{"compound": "NbS2H", "system": "2D form, 2L, θ = 180°, S atop S", "method": "r2SCAN+rVV10", "IP [eV]": 6.64}
{"compound": "SnAt2", "system": "2D form, bilayer, parallel stacking, At over At", "method": "HSE06", "IP [eV]": 5.64}